Computed values

formula  symmetry  case  method  remark  result  experiment
MgCdZn2Se4  Amm2  -  MACE-MPA-0 (machine-learned potential)  -  bulk modulus 48 GPa  -
silicon monosulfide  Cmc21  biaxial ε_∥ = +3%, (010) plane  rVV10  -  lattice constant a 3.457 Å; lattice constant b 13.02 Å; lattice constant c 4.093 Å; density 2.168 g/cm³; mean distance to the nearest neighbour 2.201 Å; shortest distance from S to its first shell of neighbours 2.201 Å  unstrained SiS (phase not stated): density = 1.85 g/cm³
Ca2Cu2AsSb  P-6m2  biaxial ε_∥ = +1.2%, (10-10) plane  HSE06  doubtful  calculated band gap 0.26 eV  -
In2Ga4Te3SSe2  Cm  -  rev-vdW-DF2  -  calculated band gap 1.08 eV  -
VW2CN2  C2  pressure: 5 GPa  PET-OMat-S (machine-learned potential)  without LO-TO splitting  highest zone-center phonon 725 cm⁻¹  -
KAgF2  R-3m  -  SevenNet-l3i5 (machine-learned potential)  -  formation energy -1.90 eV per atom  -
CsCl-type LiPd  -  biaxial ε_∥ = +2%, (111) plane  MS-B86bl  -  density of states within about 0.2 eV of the Fermi level 0.379 states/eV per atom; mean Fermi velocity 7.369 10⁵ m/s; energy relative to the unstrained cell 4.827 meV/atom; mean in-plane stress, positive in tension 3.332 GPa  -
Ru4Zn2SnGe  P4/mmm  -  vdW-DF3-opt1  -  calculated band gap 0.00 eV  -